First-principles data

compound	space group	method	calculated VBM–CBM gap [eV]	measured
marcasite-type ruthenium diarsenide	-	HSE03	0.9	optical gap = 0.8 eV (powder, 295 K, approximate, diffuse reflectance)
Mg2Zn3Cd3O8	Pm	HSE06	2.1	-